Computed values

LaIr3 in R-3m by r2SCAN => maximum ρλ over the transport axes 17.4 ×10⁻¹⁶ Ω m²
Ag2 Al1 Li2 in C2/m, monoclinic by r2SCAN => maximum ρλ over the transport axes 11.9 ×10⁻¹⁶ Ω m²
Ag2 Ba2 Rh1 in C2/m, monoclinic by r2SCAN => maximum ρλ over the transport axes 39.0 ×10⁻¹⁶ Ω m²
As1 Sb2 Te3 Y6 in C2/m, monoclinic by r2SCAN+rVV10 => maximum ρλ over the transport axes 39.5 ×10⁻¹⁶ Ω m²
YScCr2B8 in Pmc21 by r2SCAN => maximum ρλ over the transport axes 284 ×10⁻¹⁶ Ω m², spin polarisation of the current 5 %
Ba1 Pt1 Sb2 in Cmcm, orthorhombic by r2SCAN+rVV10 => maximum ρλ over the transport axes 59.3 ×10⁻¹⁶ Ω m²
Ir3 Y1 Zr2 in P4/mmm, tetragonal by r2SCAN => maximum ρλ over the transport axes 13.2 ×10⁻¹⁶ Ω m²
Al1 Au2 Cu1 Zn1 in P2_1/m, monoclinic by r2SCAN => maximum ρλ over the transport axes 20.7 ×10⁻¹⁶ Ω m²
Ir1 Ni1 Pt6 in I4/mmm, tetragonal by r2SCAN => maximum ρλ over the transport axes 9.74 ×10⁻¹⁶ Ω m², spin polarisation of the current -7 %
Ca3Cu2Ga4 in C2/m by r2SCAN => maximum ρλ over the transport axes 26.0 ×10⁻¹⁶ Ω m²
orthorhombic YPdAl by r2SCAN => maximum ρλ over the transport axes 26.2 ×10⁻¹⁶ Ω m²
Ca2 Pd5 Zn4 in Fmmm, orthorhombic by r2SCAN => maximum ρλ over the transport axes 24.6 ×10⁻¹⁶ Ω m²
Zr3Co2IrGa3 in P-62m by r2SCAN => maximum ρλ over the transport axes 26.1 ×10⁻¹⁶ Ω m²
Ge3 Mg1 Ni4 Sr2 in P-4m2, tetragonal by r2SCAN => maximum ρλ over the transport axes 22.6 ×10⁻¹⁶ Ω m²
Y3NiZn in Fmmm by r2SCAN => maximum ρλ over the transport axes 32.2 ×10⁻¹⁶ Ω m²
As2 Ba1 Pt1 in Cmcm, orthorhombic by r2SCAN => maximum ρλ over the transport axes 56.2 ×10⁻¹⁶ Ω m²